Calculated properties

reaction Ge(GeH3)(OH)2-GeH3 + OH⁻ (Ge-Ge cleavage, aqueous, Ge cluster model), 6 additional explicit water molecules, 1 M etchant, associative mechanism by ωB97M-V/C-PCM//B3LYP-D4 (remark: this method missed its lab check; ωB97M-V's barriers for Ge and SiGe are far above those from measured etch rates) => largest free energy barrier at 25 °C measured from the reactants or any preceding minimum 59.5 kJ/mol, log₁₀(k_TST/s⁻¹) per bond (25 °C, [etchant] = 1 M) 2.4
splitting of the Si–Br bond in Si(SiH3)3–Br (a cluster mimicking Si after halogen-based etching) by molecular water under aqueous conditions, A-type (associative) path, +1 explicit H2O, neat water by ωB97M-V/C-PCM//B3LYP-D4 (remark: this method missed its lab check; rough, as its top isn't a saddle) => largest free energy barrier at 25 °C measured from the reactants or any preceding minimum 62.5 kJ/mol, log10(k_Eyring/s⁻¹) per bond at 25 °C in pure water 1.8
HF2⁻-mediated aqueous cleavage of the Ge-Ge bond of Ge(OH)-Ge at a cage corner, in a ten-atom germanium cluster model capped with H mimicking a (111) face, 3 additional explicit water molecules, 1 M etchant, associative mechanism by PBE0-D3(BJ)/SMD//B3LYP-D4 (remark: this method missed its lab check; ωB97M-V's barriers for Ge and SiGe are far above those from measured etch rates) => largest free energy barrier at 25 °C measured from the reactants or any preceding minimum 133.8 kJ/mol, log₁₀(k_TST/s⁻¹) per bond (25 °C, [etchant] = 1 M) -10.7
oxidation by aqueous H2O2 of the Si–Si bond in silicon modeled as a SiF3–SiH(SiH3)2 cluster, with 3 extra water molecules treated explicitly, 1 mol L⁻¹ etchant, oxidation via a multistep mechanism by ωB97M-V/C-PCM//B3LYP-D4 (remark: this method missed its lab check) => largest free energy barrier at 25 °C measured from the reactants or any preceding minimum 71.1 kJ/mol, log₁₀(k_TST/s⁻¹) per bond (25 °C, [etchant] = 1 M) 0.3
aqueous cleavage of the Hf-O bond of HfF3-OSi(OH)3 (a cluster model of a silicate of Hf) by acid hydrolysis with H3O⁺, hydrolytic pathway, 1 M etchant, 3 added explicit waters by r2SCAN-D4/SMD//B3LYP-D4 (remark: this method missed its lab check; B3LYP-D4 and ωB97M-V disagree, so the saddle may be misplaced; the metal has fewer neighbors than in many solids, so may react far more easily than its film; the metal may hold too few waters; ωB97M-V's barriers on metals are below measured ones; forms with a further bridge, which can be much lower, were left out) => largest free energy barrier at 25 °C measured from the reactants or any preceding minimum 18.1 kJ/mol, log₁₀(k_TST/s⁻¹) per bond (25 °C, [etchant] = 1 M) 9.6
wet-etch step in which HF in water breaks the Si-O bond of the SiO2 cluster model Si(OH)2F-OSiH3, 1 extra explicit H2O, etchant concentration 1 mol/L, stepwise via adduct by DLPNO-CCSD(T)/CBS//B3LYP-D4 plus ωB97M-V/SMD solvation (remark: this method missed its lab check) => largest free energy barrier at 25 °C measured from the reactants or any preceding minimum 65.8 kJ/mol, log₁₀(k_TST/s⁻¹) per bond (25 °C, [etchant] = 1 M) 1.3
the aqueous cleavage of the Si-O bond of Si(OH)2F-OH by HF with HCl, 3 further explicit waters, etchant at 1 mol/L, its parts already together, associative path by r2SCAN-D4/SMD//B3LYP-D4 (remark: this method missed its lab check) => largest free energy barrier at 25 °C measured from the reactants or any preceding minimum 40.6 kJ/mol, log10 of the pseudo-first-order Eyring rate constant per bond in s⁻¹ at 25 °C and 1 mol/L preassociated etchant 5.7
aqueous cleavage of the Si-Br bond of Si(SiH3)3-Br (a cluster model of silicon after a halogen's etch) by HO2⁻ (keeping its O-O bond), 3 additional explicit water molecules, 1 M etchant, associative mechanism by ωB97M-V/SMD//B3LYP-D4 (remark: this method missed its lab check; rough, as its top isn't a saddle) => largest free energy barrier at 25 °C measured from the reactants or any preceding minimum 18.0 kJ/mol, log₁₀(k_TST/s⁻¹) per bond (25 °C, [etchant] = 1 M) 9.6, per-bond log_10(k_TST/L mol⁻¹ s⁻¹) at 25 °C in the dilute limit 9.6
aqueous cleavage of the Si-Ge bond of Si(OH)2-Ge on an edge of a ten-atom cage cut from silicon and capped with H, as on a (100) face, with Si elsewhere (a cluster model of SiGe) by HF, 3 additional explicit water molecules, 1 M etchant, associative mechanism by ωB97M-V/SMD//B3LYP-D4 (remark: this method missed its lab check; ωB97M-V's barriers for Ge and SiGe are far above those from measured etch rates) => largest free energy barrier at 25 °C measured from the reactants or any preceding minimum 52.4 kJ/mol, log₁₀(k_TST/s⁻¹) per bond (25 °C, [etchant] = 1 M) 3.6, per-bond log_10(k_TST/L mol⁻¹ s⁻¹) at 25 °C in the dilute limit 3.6
wet-etch step in which H3PO4 in water breaks the Si-O bond of the SiO2 cluster model Si(OH)3-OSi(OH)3, 6 additional explicit waters, etchant concentration 1 mol/L, associative mechanism, alternative to the lowest-energy path located by LC-ωPBE-D3(BJ)/SMD//B3LYP-D4 (remark: this method missed its lab check) => largest free energy barrier at 25 °C measured from the reactants or any preceding minimum 72.8 kJ/mol
the aqueous cleavage of the Ge-O bond of Ge(OH)3-OSiH3 (a cluster model of SiGe's oxide) by H3PO4, 2 further explicit waters, etchant at 1 mol/L, associative path by LC-ωPBE-D3(BJ)/SMD//B3LYP-D4 (remark: this method missed its lab check) => largest free energy barrier at 25 °C measured from the reactants or any preceding minimum 42.9 kJ/mol, log₁₀(k_TST/s⁻¹) per bond (25 °C, [etchant] = 1 M) 5.3
aqueous cleavage of the Si-O bond of Si(OH)3-OH by F⁻ with NH4⁺, 3 extra explicit H2O, [preassociated etchant] = 1 M, associative alternative to the lowest-energy path found by r2SCAN-D4/SMD//B3LYP-D4 (remark: this method missed its lab check; a structure keeps a stray imaginary mode) => largest free energy barrier at 25 °C measured from the reactants or any preceding minimum 49.1 kJ/mol
Si-H bond scission in SiF3-H by HF2⁻ with NH4⁺ in water, 3 extra explicit H2O, [preassociated etchant] = 1 M, associative alternative to the lowest-energy path found by ωB97M-V/SMD//B3LYP-D4 (remark: this method missed its lab check; rough, as a constrained structure stands in for a saddle) => largest free energy barrier at 25 °C measured from the reactants or any preceding minimum 32.7 kJ/mol
the aqueous cleavage of the Si-C bond of SiH-CH2 at a corner of the cage Si4(CH2)6, whose other corners bear H (a cluster model of SiC) by acid hydrolysis with H3O⁺, 3 further explicit waters, etchant at 1 mol/L, dissociative path by ωB97M-V/SMD//B3LYP-D4 (remark: this method missed its lab check; probably too high, as the hydronium must stay beside the bond) => largest free energy barrier at 25 °C measured from the reactants or any preceding minimum 169.0 kJ/mol, log₁₀(k_TST/s⁻¹) per bond (25 °C, [etchant] = 1 M) -16.8, per-bond log_10(k_TST/L mol⁻¹ s⁻¹) at 25 °C in the dilute limit -16.8
HF2⁻ attack on a HfF3-OHf(OH)3 cluster representing HfO2 with Hf–O bond rupture in aqueous medium, 3 extra explicit H2O, [etchant] = 1 M, incoming ligand coordinates to the metal first by ωB97M-V/C-PCM//B3LYP-D4 (remark: this method missed its lab check; the metal has fewer neighbors than in many solids, so may react far more easily than its film; the metal may hold too few waters; ωB97M-V's barriers on metals are below measured ones; forms with a further bridge, which can be much lower, were left out) => largest free energy barrier at 25 °C measured from the reactants or any preceding minimum 57.1 kJ/mol, log₁₀(k_TST/s⁻¹) per bond (25 °C, [etchant] = 1 M) 2.8
cleavage of the ring SiH(OH)(SiH2)5 at its SiH(OH)-SiH2 Si-Si bond by HF2⁻ in water, as a cluster model for amorphous silicon, 3 additional explicit water molecules, 1 M etchant, associative mechanism by PBE0-D3(BJ)/SMD//B3LYP-D4 (remark: this method missed its lab check) => largest free energy barrier at 25 °C measured from the reactants or any preceding minimum 58.1 kJ/mol, log₁₀(k_TST/s⁻¹) per bond (25 °C, [etchant] = 1 M) 2.6
Si–O bond cleavage in water of the SiON model cluster Si(NH2)(OH)2–OSiH3 by two equivalents of HF, 3 extra explicit H2O, [preassociated etchant] = 1 M, associative alternative to the lowest-energy path found by ωB97M-V/C-PCM//B3LYP-D4 (remark: this method missed its lab check) => largest free energy barrier at 25 °C measured from the reactants or any preceding minimum 42.5 kJ/mol
the aqueous cleavage of the Si-O bond of Si(CH3)(OH)2-OSiH3 (a cluster model of a low-k organosilicate) by HF, 4 further explicit waters, etchant at 1 mol/L, associative path by PBE0-D3(BJ)/SMD//B3LYP-D4 (remark: this method missed its lab check) => largest free energy barrier at 25 °C measured from the reactants or any preceding minimum 68.1 kJ/mol, log₁₀(k_TST/s⁻¹) per bond (25 °C, [etchant] = 1 M) 0.9
Si-C bond rupture in the Si(OH)3-CH2F model cluster by OH⁻(aq), representing a pristine or plasma-processed low-k film, 3 additional explicit water molecules, 1 M etchant, associative mechanism by PBE0-D3(BJ)/SMD//B3LYP-D4 (remark: this method missed its lab check) => largest free energy barrier at 25 °C measured from the reactants or any preceding minimum 111.2 kJ/mol, log₁₀(k_TST/s⁻¹) per bond (25 °C, [etchant] = 1 M) -6.7
oxidation of the Ge–Si bond in SiGe (modeled by the cluster Ge(SiH3)2(OH)-SiH3) by H2O2 combined with NH3 in aqueous solution, 3 extra explicit H2O, preassociated etchant at 1 mol/L, multistep oxidation by PBE0-D3(BJ)/SMD//B3LYP-D4 (remark: this method missed its lab check; ωB97M-V's barriers for Ge and SiGe are far above those from measured etch rates) => largest free energy barrier at 25 °C measured from the reactants or any preceding minimum 49.6 kJ/mol, log10 of the pseudo-first-order Eyring rate constant per bond in s⁻¹ at 25 °C and 1 mol/L preassociated etchant 4.1
the aqueous cleavage of the Si-O bond of Si(CH2Cl)(CH3)2-OSiH3 (a cluster model of a silylated oxide or low-k film) by acid hydrolysis with H3O⁺, 3 further explicit waters, etchant at 1 mol/L, direct path with no adduct by r2SCAN-D4/SMD//B3LYP-D4 (remark: this method missed its lab check; probably too high, as the hydronium must stay beside the bond) => largest free energy barrier at 25 °C measured from the reactants or any preceding minimum 102.7 kJ/mol, log₁₀(k_TST/s⁻¹) per bond (25 °C, [etchant] = 1 M) -5.2
aqueous cleavage of the Si-C bond of Si(OH)F2-CH2SiH3 (a cluster model of SiC or SiCO) by OH⁻ with N(CH3)4⁺, associative reaction path, 1 M etchant as a preformed complex, 3 added explicit waters by ωB97M-V/C-PCM//B3LYP-D4 (remark: this method missed its lab check) => largest free energy barrier at 25 °C measured from the reactants or any preceding minimum 129.6 kJ/mol, log10 of the pseudo-first-order Eyring rate constant per bond in s⁻¹ at 25 °C and 1 mol/L preassociated etchant -9.9
the aqueous cleavage of the Zn-S bond of Zn(OH)(H2O)2-SH (a cluster model of ZnS) by acid hydrolysis with H3O⁺, 3 further explicit waters, etchant at 1 mol/L, hydrolysis by ωB97M-V/SMD//B3LYP-D4 (remark: this method missed its lab check; the metal has fewer neighbors than in many solids, so may react far more easily than its film; the metal may hold too few waters; ωB97M-V's barriers on metals are below measured ones) => largest free energy barrier at 25 °C measured from the reactants or any preceding minimum 55.6 kJ/mol, log₁₀(k_TST/s⁻¹) per bond (25 °C, [etchant] = 1 M) 3.1
the aqueous cleavage of the Si-C bond of SiF3-CH2F (a cluster model of a low-k film, as made or after a plasma) by water, 3 further explicit waters, in pure water, associative path by LC-ωPBE-D3(BJ)/SMD//B3LYP-D4 (remark: this method missed its lab check) => largest free energy barrier at 25 °C measured from the reactants or any preceding minimum 128.2 kJ/mol, log10(k_Eyring/s⁻¹) per bond at 25 °C in pure water -9.7